1. Rh(cyclo[CCHCHCHCH])(CO)2 adsorbed on Rh(111) precovered with 5.7 CO per nm², periodic surface cell of 1.57 square nanometres: rev-vdW-DF2 shortest Rh_ads–Rh_surf distance 2.54 Å, nearest surface Rh distance from adsorbate C 2.00 Å, maximum Rh-C bond length within the adsorbate 1.98 Å, longest C-C bond length in the adsorbate 1.49 Å, maximum C-O bond length within the adsorbate 1.24 Å, intra-adsorbate Rh–O bond length 2.22 Å